r2SCAN+U run on Y4MgV3O12 (space group P-1) finished: C45 = 0.1 GPa, C46 = -4.3 GPa, C56 = -0.5 GPa
r2SCAN meta-GGA run on Pd3Au2Zn2 (space group C2/m) finished: C11 = 177 GPa, C12 = 150 GPa, C13 = 104 GPa, C22 = 194 GPa, C23 = 134 GPa, C33 = 204 GPa
r2SCAN+rVV10 run on C5H9N2NaO6 (space group #2) finished: C11 = 43.0 GPa, C12 = 15.7 GPa, C13 = 22.5 GPa, C22 = 24.0 GPa, C23 = 14.8 GPa, C33 = 44.9 GPa
r2SCAN+rVV10 run on La3AuGeSe7 (space group P63) finished: C11 = 101 GPa, C12 = 35.2 GPa, C13 = 41.0 GPa, C33 = 99.0 GPa, C44 = 29.7 GPa